Computed values

ordered Al0.5In0.5 (space group P4/mmm, no. 123) by r2SCAN (remark: doubtful: the cell and its end members may not have kept one structure) → alloy formation energy referenced to the I4/mmm phases of indium and aluminum 220.1 meV atom⁻¹
ordered Al0.25In0.75 (space group I4/mmm, no. 139) by PBEsol (remark: doubtful: the cell and its end members may not have kept one structure) → alloy formation energy referenced to the I4/mmm phases of indium and aluminum 107.5 meV atom⁻¹